transition-state theory on rev-vdW-DF2//r²SCAN+rVV10 run on amorphous Si2N2O (1.7 NH2/nm², 3.4 OH/nm², 3.4 NH/nm²), Ge2H6 adsorbed, 1.18 nm² cell, gas at 10 Pa (remark: not checked against measurements; one patch of a glass that a learned potential made; the slab has a lower form) finished: log10 θeq of the intact molecule at 250 °C, neglecting reactions = -8.8
r²SCAN+rVV10 run on MeSH adsorbed on bare β-Mo2N(001), coverage 0.69 per nm², reacted: split into CH3S (on Mo) and H (on Mo), 1 S-H bond opened (remark: this method missed its lab check; the surface is metastable, as it has a lower form; other products may be lower) finished: reactive adsorption energy from the gas (negative if exothermic) = -2.84 eV
r²SCAN+rVV10 run on dried non-crystalline SiO2 featuring exposed, strained Si sites and free OH groups at an areal density of 1.4 nm⁻², MoO2Cl2 adsorbed on a full inhibitor layer of (dimethylamino)trimethylsilane (bound by SiMe3(NMe2) → SiC3H9* + C2H6N*; 0.7 per nm²), 1.45 nm² cell (remark: one patch of a glass that a learned potential made; the slab has a lower form) finished: d_min(O_molecule–H_surface) = 1.94 Å, height of the precursor Mo atom above the topmost heavy atom of the undisturbed layer = -1.9 Å, q_Bader of the adsorbed molecule = -0.01 e
PBEsol (partly with r²SCAN force constants) + T-matrix and Boltzmann transport run on zinc-blende Ge0.5Si0.5, Zn_{i}, ordered model, neutral, 1e20 defects/cm³ (remark: the same calculation in r2SCAN missed its lab check; from a small supercell, whose images affect the defect strongly; the real, disordered material conducts heat much less well) finished: lattice thermal conductivity suppression (1 − κL/κL,0) at 300 K = 57 %, added lattice thermal resistivity Δ(1/κL) at 300 K = 12 m K/kW
LDA run on (Be, Ti)-codoped w-AlN with Be on 25% and Ti on 25% of cation sites, stress-free, one quasi-random Al24Be12Ti12N48 cell (remark: the same calculation in r2SCAN+rVV10 missed its lab check) finished: high-frequency dielectric constant perpendicular to the c axis = 6.07, high-frequency dielectric constant parallel to the c axis = 6.59
transition-state theory on r²SCAN+rVV10 run on otherwise H-covered Ge(001)-2×1, reaction SiH3* → SiH* + H2(g) (elimination from an adsorbed fragment; the group's H leaves with one of its own H atoms) at the two atoms of one dimer (Ge-SiH3 and Ge-H), 2.56 nm² cell (remark: not checked against measurements) finished: log₁₀ of the first-order rate constant for barrier crossing at 300 °C, in s⁻¹ = -4.8, log₁₀ of the first-order rate constant for barrier crossing at 400 °C, in s⁻¹ = -2.1, log₁₀ of the first-order rate constant for barrier crossing at 500 °C, in s⁻¹ = -0.1
rev-vdW-DF2//r²SCAN+rVV10 run on Mo(110)-(2×1)-O (0.5 ML, threefold hollow sites) after adsorption of 3.6 Cl atoms/nm², reaction Cl(g) → Cl(surface), 1.12 nm² cell (remark: r2SCAN+rVV10 missed its lab check; a rebuilt layer, which a real surface needn't reach) finished: cumulative average reaction energy up to this coverage, starting from zero = -3.84 eV
LDA run on wurtzite AlN with substitutional Zn on 18.8% of cations, charge-compensated by N vacancies on 6.25% of the N sublattice, stress-free, one quasi-random Al39Zn9N45 cell, uniform polarization reversal through the layered hexagonal structure finished: Psp (half the switching charge along c) = 118.2 μC cm⁻²
ωB97M-V with measured sublimation enthalpies and rev-vdW-DF2's formation energy of the solid run on the reaction 2 RuCl4(g) + 3 SiHCl3(g) + 7 H2(g) → Ru2Si3(s) + 17 HCl(g) (remark: this method missed its lab check) finished: enthalpy change of the reaction at 298 K = -2.14 eV
HSE06 ΔSCF on r²SCAN geometries run on amorphous In-Ga oxide (In:Ga = 1:5), Ga atom (with a share of the trapped electrons; neighbours O at 1.98, 2.04, 2.04 and 2.05 Å; nearest metal Ga at 2.56 Å; 1.64 Å from the defect) at an O vacancy (charge 0; the missing O was bonded to 3 Ga; nearest metals Ga at 1.5 Å, Ga at 1.6 Å, Ga at 2.3 Å, In at 3.1 Å and Ga at 3.4 Å) (remark: not checked against measurements; a learned potential made the glass) finished: gallium 2p core-level binding energy minus its mean value in the film without defects = -0.05 eV
rev-vdW-DF2 run on H adatom on the mixed Ni/Si-terminated NiSi(010) surface, axes b < a < c, 1.7 H atoms/nm², most stable site finished: lowest of three vibrational eigenfrequencies with only the H atom free to move = 517 1/cm, H vibrational frequency (second highest of three modes, frozen lattice) = 558 1/cm, highest of three vibrational eigenfrequencies with only the H atom free to move = 2021 1/cm
r²SCAN+rVV10//rev-vdW-DF2 run on the reaction Cu(P(CH3)3)(acac)* → Cu(P(CH3)3)* + acac* on Al-terminated θ-CuAl2(001), acac: acetylacetonate (remark: the same calculation in rev-vdW-DF2 missed its lab check; a bond is so stretched that an adsorbate may be little more than its pieces; the barrier may be too low, as DFT didn't follow the whole path) finished: activation energy from the adsorbed reactant = 0.19 eV